Calculated properties

At the DFT-PBEsol level, Ba$_{2}$Na$_{2}$SeSF$_{2}$ (space group Imma) shows an energy of mixing from BaNaSeF and BaNaSF in the P4/nmm structure of 3.399 meV/atom and a hole mass (harmonic mean over directions) of 0.994 m_e.

At the Hartree-Fock level, Ba$_{4}$Na$_{4}$Se$_{3}$SF$_{4}$ (space group I4mm) (remark: doubtful: it includes the strain energy of another functional's geometry) shows an energy of mixing from BaNaSeF and BaNaSF in the P4/nmm structure of 1.961 meV/atom.